First-principles data

Sc2BO (space group Cmcm) by DFT (r2SCAN) -> average volume per atom 12.1 A^3/atom
PtNa2H4 (space group I4/mmm) by PBE0 -> net magnetic moment μ 0.00 Bohr magnetons per atom
Nb2SiTe4 (space group P-1), temperature: 300 by Boltzmann equation in r2SCAN+rVV10 -> average κ_L at 300 K (BTE, r2SCAN) 12.77 W m⁻¹ K⁻¹, smallest principal value of the lattice thermal conductivity tensor at 300 K from r²SCAN with van der Waals interactions 1.77 W m⁻¹ K⁻¹, max-to-min anisotropy ratio of the phonon thermal conductivity at 300 K from r²SCAN BTE calculations 10.80, mean fractional phonon linewidth ⟨Γ/ω⟩ at T = 300 K from vdW-corrected r²SCAN 0.7 %, r2SCAN BTE coherent share of κ_lat at 300 K 0.81 %
RhPtLiO4 (space group Imma) by DFT (r2SCAN) -> density ρ 7.72 g/cm3, ΔE vs. competing phases -3 meV/atom, cohesive energy of the solid 4.58 eV atom⁻¹
Tl2Sb2O9As2 (space group P2_1/c) by DFT (r2SCAN) -> formation energy from the elements -1.29 eV atom⁻¹
Ru3W (space group P6_3/mmc) by r2SCAN, from the Fermi surface -> ⟨ω_p⟩ 5.35 eV
AlBe2PSe2 (space group P6_3mc) by hybrid DFT (HSE06) -> average volume per atom 18.3 A^3/atom
Zr5Ge3 (space group P6_3/mcm) by Meep, on r2SCAN -> wire grid polarizer contrast ratio at 365 nm 26.2 dB, transmittance of the wire-grid polariser at a wavelength of 365 nm 65 %
RuSn3S4 (space group P6_3mc) by DFT (r2SCAN) -> calculated minimum direct energy gap 1.83 eV
Os2BaSi2 (space group I4/mmm) by Meep, on r2SCAN -> contrast of the reticle's dense line/space pattern 97.5 %, best focus (BF) difference between two pitches on the photomask 6.0 nm
Be2NiY (space group R-3m) by DFT (r2SCAN) -> formation energy from the elements -0.21 eV atom⁻¹
SnZrTe3 (space group Fddd), temperature: 300 by Boltzmann equation in r2SCAN -> average κ_L at 300 K (BTE, r2SCAN) 1.03 W m⁻¹ K⁻¹, worst-direction phonon thermal conductivity k_ph at 300 K (Boltzmann transport, r2SCAN) 0.71 W m⁻¹ K⁻¹, max-to-min anisotropy ratio of the phonon thermal conductivity at 300 K from r²SCAN BTE calculations 2.08, mean relative phonon linewidth at 300 K (BTE, r2SCAN) 3.22 %, r2SCAN BTE coherent share of κ_lat at 300 K 14.84 %
CaMgO4 (space group R-3) by r2SCAN+rVV10 -> average volume per atom 11.2 A^3/atom
RbHf6C2N4F21 (space group C2/m) by r2SCANh -> calculated E_gap 4.83 eV
Ti2SnO5 (space group Cmcm) by TASK -> calculated min. direct gap minus E_g (TASK mGGA) 0.31 eV
SnTl2TeS2 (space group Cmcm) by r2SCAN+rVV10 -> bulk elastic modulus 26 GPa
BiFeO3 (space group Pna21) by r2SCAN+U -> formation energy from the elements -1.53 eV atom⁻¹
Ga2InS3 (space group Pnnm) by r2SCAN+rVV10 -> bulk elastic modulus 33 GPa
Ti2Hf3B8N (space group P-6m2) by DFT (r2SCAN) -> net magnetic moment μ 0.00 Bohr magnetons per atom
PtSiP (space group P2_1/c), element: Pt by harmonic phonons in HSE06 (as a correction to r2SCAN's) -> lowest HSE06 optical phonon frequency at Γ (negative if imaginary) 99 cm-1, ω_max(Γ) (HSE06, no LO-TO splitting) 492 cm-1, HSE06-calculated lowest vibrational frequency among modes that double the unit cell (negative for an unstable mode) 65 cm-1, HSE06 imaginary soft-mode frequency (most negative value, 0 if none) 0 cm-1, maximum phonon frequency (HSE06) 496 cm-1, ⟨ω_ph⟩ (HSE06) 280 cm-1
kyanite-type Al2GeO5, temperature: 300 by hybrid DFT (HSE06) -> κ_L along the highest-κ_L direction (BTE, HSE06, 300 K) 23.31 W m⁻¹ K⁻¹, isotropic average of κ_l at 300 K in the absence of isotopic disorder (HSE06 Boltzmann transport calculation) 21.07 W m⁻¹ K⁻¹, fraction of the scattering of heat-carrying phonons arising from four-phonon (4ph) processes in an HSE06 Boltzmann transport calculation at 300 K 1.7 %, phonon mean free path at which the normalized cumulative κ_L reaches 0.5 (BTE with HSE06, T = 300 K) 118.3 nm, HSE06 lattice thermal conductivity in the a direction at 300 K from the phonon BTE 18.73 W m⁻¹ K⁻¹, κ_L along b at 300 K (BTE, HSE06) 21.79 W m⁻¹ K⁻¹
Bi2O3 (space group Iba2) by r2SCAN+rVV10 -> shear elastic modulus 28 GPa, Young's modulus 67 GPa [observed: Bi2O3 (β (tetragonal)): Young's modulus 90 GPa (490 nm film on fused quartz, (021) oriented, nanoindentation)]
Ti2SnO6 (space group C2/c), gap: HSE06, wavelength: 2000, thickness: 500 by r2SCAN with independent particles and HSE06's gap, where absorption reaches 1 per μm (remark: by direct transitions alone, 0.13 eV above the indirect gap) -> optical absorption edge taken at α = 1 μm⁻¹ 4.37 eV
PtScTe (space group P4/nmm) by r2SCAN+rVV10 -> formation energy from the elements -1.08 eV atom⁻¹